First-principles data

Calculations on Mg₅Y [P4/mmm, No. 123] with r2SCAN meta-GGA yield a cell volume per atom of 24.0 Å^3/atom. With PBEsol+DMFT, we obtain for PtPd₃Fe₄ [I4/mmm, No. 139] a highest long-lived on-site d-electron moment in the paramagnetic (PM) phase of 2.672 μB and a largest equal-time local magnetic moment of any d shell of 2.857 μB. Calculations on Ge₂Si [I4/mmm, No. 139] (started as I4/mmm) with r2SCAN-L yield a calculated bandgap energy of 0.00 eV. Calculations on In₈Al₂P₈BiSb [Pm, No. 6] (-2% biaxial strain in the (010) plane) with WC (remark: doubtful: the gap is so narrow that the bands may be crossed or inverted) yield a calculated bandgap energy of 0.03 eV.